DFT results

4H-silicon carbide, N_C–V_Si pair, 4H polytype, charge 0, spin 3/2, on the hexagonal site of C and the quasi-cubic site of Si, about Cs symmetry, nucleus: Si with 4 C at 1.85 to 1.89 Å, 1.85 Å from the atom with the most spin, mean of 4 alike by hybrid DFT (HSE06) (remark: a state with opposed spins is lower; not HSE06's ground state) -> site spin magnetisation (Voronoi-cell integration) 0.012 electrons, s-projected spin magnetization within the atom's PAW sphere -0.004 electrons, PAW-sphere p spin population of the atom -0.009 electrons, d-orbital spin population in the atom's PAW sphere 0.013 electrons